In7AlSb8 in Pmm2, no. 25, -4.5% uniaxial strain along [001] | GGA-PBEsol (remark: doubtful) | density of states within about 0.4 eV of the Fermi level: 0.405 states/eV per atom | energy relative to the unstrained cell: 21.04 meV/atom
Pb3TaHf2O9 in P-3m1, no. 164 | r²SCAN | density of states within about 0.4 eV of the Fermi level: 0.311 states/eV per atom
CeIr3 in R-3m, -1.6% uniaxial strain along [11-20] | r²SCAN (remark: doubtful: the cells may differ in a second way, such as a distortion that only some of them made, so their differences needn't come from the stated change) | density of states within about 0.4 eV of the Fermi level: 1.405 states/eV per atom | energy relative to the unstrained cell: 2.694 meV/atom | uniaxial stress, positive in tension: -3.009 GPa
ScMn6Al2Ge4 in P-6m2, no. 187, spins ferromagnetic | TASK | density of states within about 0.4 eV of the Fermi level: 0.518 states/eV per atom | spin polarisation near the Fermi level: -39.09 % | largest spin moment on one atom: 2.760 μB
TiW in P42/mmc, no. 131 | r2SCAN+rVV10 | density of states within about 0.4 eV of the Fermi level: 1.248 states/eV per atom
Ti3VSi2N2 in P-3m1, no. 164 | HSE | density of states within about 0.4 eV of the Fermi level: 0.349 states/eV per atom
In4SeS in R-3m | optB88-vdW | density of states within about 0.4 eV of the Fermi level: 0.329 states/eV per atom
PuRu2Si2 in Fmmm, no. 69, +1.2% biaxial strain in the (001) plane | r²SCAN (remark: not the ground state) | density of states within about 0.4 eV of the Fermi level: 0.672 states/eV per atom | largest spin moment on one atom: 4.945 μB | energy relative to the unstrained cell: 4.670 meV/atom | mean in-plane stress, positive in tension: 3.884 GPa
SrLaCu2Al12 in I4/mmm | r²SCAN | density of states within about 0.4 eV of the Fermi level: 0.268 states/eV per atom
CaCoNiSi2 in Imma, no. 74 | HSE | density of states within about 0.4 eV of the Fermi level: 0.340 states/eV per atom
CeCuHf2N4 in Cmcm, no. 63 | PBEsol+SOC | density of states within about 0.4 eV of the Fermi level: 0.882 states/eV per atom | largest spin moment on one atom: 0.324 μB | largest orbital moment on one atom, in size: 0.348 μB
MgMnCu4Cd2 in P4/mmm, no. 123 | GGA-PBEsol | density of states within about 0.4 eV of the Fermi level: 0.376 states/eV per atom | largest spin moment on one atom: 3.627 μB